At the DFT (r2SCAN) level, the $\mathrm{Vac_{Ca}}^{×}$ defect in hexagonal Ca$_5$O$_{13}$V$_3$ (#176) (4f (1/3, 2/3, z) with z = 0.0, Ca-rich chemical potentials) shows a defect formation enthalpy ΔH$_f$ of 10.70 eV.
At the DFT (r2SCAN) level, a neutral Ba vacancy in Ba2Pd2Al3 (C2/m) (Ba-rich) shows a defect formation enthalpy ΔH$_f$ of 1.29 eV.
According to DFT (r2SCAN), the $\mathrm{V_{O}}^{×}$ defect in tetragonal CuLaOS (#129) (oxygen chemical potential at its upper limit) has a defect formation enthalpy ΔH$_f$ of 6.51 eV.
At the DFT (r2SCAN) level, the $\mathrm{V_{Cu}}^{×}$ defect in hexagonal CuDySn (#186) (copper chemical potential at its upper limit) shows a defect formation enthalpy ΔH$_f$ of 0.89 eV.
According to DFT (r2SCAN), a neutral Te vacancy in Sc5As4Te (Immm) (Te-rich) has a defect formation enthalpy ΔH$_f$ of 3.20 eV.
At the DFT (r2SCAN) level, the $\mathrm{V_{C}}^{×}$ defect in rhombohedral C$_2$TaTi (#166) (carbon chemical potential at its upper limit) shows a defect formation enthalpy ΔH$_f$ of 0.73 eV.
According to DFT (r2SCAN), the $\mathrm{V_{Zn}}^{×}$ defect in monoclinic Mo$_2$O$_9$Zn$_3$ (#11) (Wyckoff 2a, (x, y, z) = (0, 0, 0), Zn-rich chemical potentials) has a defect formation enthalpy ΔH$_f$ of 6.15 eV.
At the DFT (r2SCAN) level, a neutral Ge vacancy in MnGe (P213) (Ge-rich) shows a defect formation enthalpy ΔH$_f$ of 0.74 eV.
At the DFT (r2SCAN) level, a neutral Zn vacancy in Ag2ZnSnS4 (I-42m) (Zn-rich) shows a defect formation enthalpy ΔH$_f$ of 3.24 eV.
According to DFT (r2SCAN), the $\mathrm{V_{Hf}}^{×}$ defect in scheelite-type GeHfO$_4$ (hafnium chemical potential at its upper limit) has a defect formation enthalpy ΔH$_f$ of 18.01 eV.
At the DFT (r2SCAN) level, a neutral O vacancy in SrGa4O7 (C2/c) (site 8f at 0.12 0.26 0.65, O-rich) shows a defect formation enthalpy ΔH$_f$ of 3.98 eV.
According to DFT (r2SCAN), the $\mathrm{V_{Os}}^{×}$ defect in tetragonal B$_2$Nb$_2$Os (#128) (osmium chemical potential at its upper limit) has a defect formation enthalpy ΔH$_f$ of 1.81 eV.
According to r²SCAN+rVV10, the $\mathrm{V_{Sb}}^{×}$ defect in tetragonal Sb$_2$SnZn (#122) (antimony chemical potential at its upper limit) has a defect formation enthalpy ΔH$_f$ of 1.69 eV.
According to r²SCAN+rVV10, the $\mathrm{V_{Bi}}^{×}$ defect in anti-K2NiF4-type Bi$_2$Ca$_4$O (bismuth chemical potential at its upper limit) has a defect formation enthalpy ΔH$_f$ of 4.09 eV.
According to DFT (r2SCAN), the $\mathrm{V_{Ru}}^{×}$ defect in tetragonal IrO$_4$Ru (#109) (ruthenium chemical potential at its upper limit) has a defect formation enthalpy ΔH$_f$ of 4.92 eV.
According to r²SCAN+rVV10, the $\mathrm{V_{Tl}}^{×}$ defect in rhombohedral S$_8$Sb$_3$Tl$_3$U (#166) (thallium chemical potential at its upper limit) (remark: Another defect let the crystal relax to a form that is 4 meV per atom lower, so the crystal is unstable at 0 K) has a defect formation enthalpy ΔH$_f$ of 0.85 eV.